DFT results

According to DFT (r2SCAN), NiIr3 [No. 187] has an average Bader volume of Ni of 10.3 Å^3 and an average Bader volume of Ir of 14.6 Å^3.
According to DFT (r2SCAN), Ba2ZrTaS6 [No. 14] has a ρ_calc of 5.11 g/cm^3.